DFT results

| crystal | space group | system | theory | remark | result |
|---|---|---|---|---|---|
| tetragonal ordered KCaAs0.5P0.5 | P4mm | - | DFT (PBEsol) | - | average volume per atom 31.3 Å3/atom |
| cubic Cr3Pd | Pm-3n | - | revTPSS | - | DOS near EF (about ±0.4 eV) 1.382 states/eV per atom |
| rhombohedral ordered Sn0.5Ge0.5Se0.5Te0.5 | R3m | (11-20) slab, 4.2 Å film | HSE06@PBE | - | calculated minimum vertical band gap 1.813 eV |
| monoclinic Pd2Au8Ag | C2/m | (100) slab, 14.0 Å film | optB88-vdW | - | electron work function 4.98 eV |
| monoclinic ordered BeSiAs1.5P0.5 | C2 | - | MACE-MPA-0+D3(BJ) (machine-learned potential) | - | average volume per atom 18.0 Å3/atom |
| monoclinic Rh4CoNi5 | C2/m | (100) slab, 12.8 Å film | HSEsol | doubtful: the run may have ended in a false, metastable or unconverged electronic or spin state | electron work function 4.42 eV |
| orthorhombic Ru2Ni3Al3Si2 | Amm2 | - | revTPSS | doubtful: it includes the strain energy of another functional's geometry | ΔH_mix relative to Ru2Ni3Al5 (Cmmm) and Ru2Ni3Si5 (Cmmm) -69.54 meV per atom |
| Fe5Co | P-3m1 | (11-20) surface, 4.0 Å film | HSE12s | - | electron work function 4.75 eV |
| tetragonal ordered Na0.5Li0.5BaH3 | P4/mmm | neutral Ba antisite on the Li site (Ba_{Li}), 40-atom cell, from the pure elements | MACE-MPA-0 (machine-learned potential) | doubtful | E_f 3.19 eV |
| BeGeN2 | Pna21 | - | r2SCAN meta-GGA | - | average volume per atom 9.2 Å3/atom |
| Sc2RhGa3 | P63/mmc | (10-10) surface, 13.6 Å film | r²SCAN+rVV10 | - | electron work function 3.56 eV |
| tetragonal CaIr2SiGe | I4mm | (100) slab, 8.2 Å film | DFT (PBEsol) | - | calculated band gap 0.00 eV |
| orthorhombic ScTiCu4Al2 | Fddd | Lu substituting for Sc (Lu_{Sc}), 1 in 4 | r2SCAN meta-GGA | - | unit-cell parameter a 8.602 Å; b lattice parameter 8.607 Å; cell parameter along the c axis 12.18 Å; average distance from the dopant site to its 14 nearest neighbors 2.867 Å; change in average atomic volume 0.946 % |
| orthorhombic Sr2CaP4 | Fdd2 | (010) slab, 8.6 Å film | TASK | - | electron affinity 1.20 eV |
| CaLa3Se4 | Pm-3m | - | r2SCAN meta-GGA | - | unit-cell parameter a 6.078 Å |
| monoclinic Sr2CoWO6 | - | neutral W antisite on the Co site (W_{Co}), 40-atom cell | PBEsol+DMFT | - | largest screened d-shell local moment in the paramagnetic phase 2.820 μ_B; largest unscreened (instantaneous) d-shell local moment 2.863 μ_B |